Simulation summary

We ran r²SCAN on the neutral calcium vacancy in monoclinic Ca₂O₃V (C2/m, #12) (cell size N_atoms = 48) and found that its mean radial displacement of the defect's first coordination shell (positive outward) is 0.150 Å and its maximum change in position of a host atom is 0.184 Å.

We ran r²SCAN on a neutral indium antisite on the rhodium site in tetragonal In₂IrRh (P4/mmm, #123) (cell size N_atoms = 32) and found that its mean radial displacement of the defect's first coordination shell (positive outward) is 0.035 Å and its maximum change in position of a host atom is 0.133 Å.

When a neutral F vacancy in LiTcF6 (Fm-3m) (32-atom cell) is calculated with r²SCAN, the mean radial displacement of the defect's first coordination shell (positive outward) is 0.092 Å and the maximum change in position of a host atom is 0.233 Å.

When the neutral niobium vacancy in rhombohedral AuCNb₂ (R3̄m, #166) (cell size N_atoms = 28) is calculated with r²SCAN, the mean radial displacement of the defect's first coordination shell (positive outward) is 0.062 Å and the maximum change in position of a host atom is 0.182 Å.

We ran r²SCAN on the neutral vanadium vacancy in monoclinic O₅SrV₂ (P2₁/m, #11) (cell size N_atoms = 32) (remark: doubtful: a label or description may not fit the structure that was computed) and found that its mean radial displacement of the defect's first coordination shell (positive outward) is 1.185 Å.

We ran r²SCAN on the neutral manganese vacancy in tetragonal AsMnORh (P4/nmm, #129) (cell size N_atoms = 32) and found that its mean radial displacement of the defect's first coordination shell (positive outward) is 0.150 Å and its maximum change in position of a host atom is 0.201 Å.

We ran r²SCAN on the neutral calcium vacancy in tetragonal Al₄Ca₂CuPt₃ (P4̄m2, #115) (cell size N_atoms = 30) and found that its mean radial displacement of the defect's first coordination shell (positive outward) is -0.025 Å and its maximum change in position of a host atom is 0.178 Å.

We ran r²SCAN on the neutral gallium vacancy (site 3 of 3) in orthorhombic As₃Ga₂In (Pmm2, #25) (cell size N_atoms = 24) and found that its mean radial displacement of the defect's first coordination shell (positive outward) is -0.198 Å and its maximum change in position of a host atom is 0.265 Å.

We ran r²SCAN on the neutral rubidium vacancy in tetragonal CaMgRb₂Sb₂ (P4̄m2, #115) (cell size N_atoms = 24) and found that its mean radial displacement of the defect's first coordination shell (positive outward) is 0.000 Å and its maximum change in position of a host atom is 0.146 Å.

When the neutral hafnium vacancy in tetragonal C₄HfNb₂V (I4/mmm, #139) (cell size N_atoms = 32) is calculated with r²SCAN, the mean radial displacement of the defect's first coordination shell (positive outward) is 0.012 Å and the maximum change in position of a host atom is 0.113 Å.

We ran r²SCAN on the neutral silver vacancy (site 1 of 2) in tetragonal Ag₂CuS₄Si (I4̄, #82) (cell size N_atoms = 32) and found that its mean radial displacement of the defect's first coordination shell (positive outward) is -0.125 Å and its maximum change in position of a host atom is 0.131 Å.

We ran r²SCAN on the neutral magnesium vacancy (5-fold site) in triclinic CuMg₂O₆Te (P1, #1) (cell size N_atoms = 30) and found that its mean radial displacement of the defect's first coordination shell (positive outward) is 0.123 Å and its maximum change in position of a host atom is 0.249 Å.

When the neutral phosphorus vacancy in tetragonal Ni₆P₂Sr (P4/mmm, #123) (cell size N_atoms = 36) is calculated with r²SCAN, the mean radial displacement of the defect's first coordination shell (positive outward) is -0.089 Å and the maximum change in position of a host atom is 0.090 Å.

When a neutral indium antisite on the antimony site (next to 2 Ga and 2 In) in monoclinic AsGaInSb (Cm, #8) (cell size N_atoms = 36) is calculated with r²SCAN, the mean radial displacement of the defect's first coordination shell (positive outward) is -0.033 Å and the maximum change in position of a host atom is 0.252 Å.

When a neutral iridium antisite on the cobalt site (site 1 of 3) in monoclinic Co₃Ir₃Mo₂ (Pm, #6) (cell size N_atoms = 32) is calculated with r²SCAN, the mean radial displacement of the defect's first coordination shell (positive outward) is 0.029 Å and the maximum change in position of a host atom is 0.046 Å.

We ran r²SCAN on the neutral indium vacancy (site 1 of 3) in tetragonal In₅Sn₃ (P4/mmm, #123) (cell size N_atoms = 32) and found that its mean radial displacement of the defect's first coordination shell (positive outward) is -0.130 Å and its maximum change in position of a host atom is 0.395 Å.

We ran r²SCAN on a neutral tantalum antisite on the zinc site (next to 12 Zn) in cubic TaZn₇ (Fm3̄m, #225) (cell size N_atoms = 32) and found that its mean radial displacement of the defect's first coordination shell (positive outward) is 0.025 Å and its maximum change in position of a host atom is 0.025 Å.

When a neutral lanthanum antisite on the magnesium site (next to 4 Ca and 4 La) in tetragonal Ca₃LaMg₄ (P4/mmm, #123) (cell size N_atoms = 32) is calculated with r²SCAN, the mean radial displacement of the defect's first coordination shell (positive outward) is 0.086 Å and the maximum change in position of a host atom is 0.218 Å.

When the neutral nitrogen vacancy (site 2 of 6) in orthorhombic AlInN₆Sc₄ (Pmm2, #25) (cell size N_atoms = 48) is calculated with r²SCAN, the mean radial displacement of the defect's first coordination shell (positive outward) is 0.074 Å and the maximum change in position of a host atom is 0.079 Å.

When the neutral carbon vacancy in hexagonal C₂GaMgV₄ (P6̄m2, #187) (cell size N_atoms = 32) is calculated with r²SCAN, the mean radial displacement of the defect's first coordination shell (positive outward) is -0.068 Å and the maximum change in position of a host atom is 0.115 Å.

We ran r²SCAN on a neutral germanium antisite on the silicon site in trigonal GeSi (P3m1, #156) (cell size N_atoms = 36) and found that its mean radial displacement of the defect's first coordination shell (positive outward) is 0.037 Å and its maximum change in position of a host atom is 0.040 Å.

When a neutral Ga vacancy (10-fold site) in MnFe6Ga6 (Immm) (26-atom cell) is calculated with r²SCAN, the mean radial displacement of the defect's first coordination shell (positive outward) is -0.280 Å and the maximum change in position of a host atom is 2.750 Å.

We ran r²SCAN on a neutral cobalt antisite on the boron site in orthorhombic B₄CoFe₇ (Amm2, #38) (cell size N_atoms = 36) and found that its mean radial displacement of the defect's first coordination shell (positive outward) is 0.084 Å and its maximum change in position of a host atom is 0.115 Å.

When the neutral cobalt vacancy (next to 6 Co, 2 V and 4 Zn) in tetragonal Co₅VZn₂ (I4/mmm, #139) (cell size N_atoms = 32) is calculated with PBEsol, the mean radial displacement of the defect's first coordination shell (positive outward) is -0.016 Å and the maximum change in position of a host atom is 0.053 Å.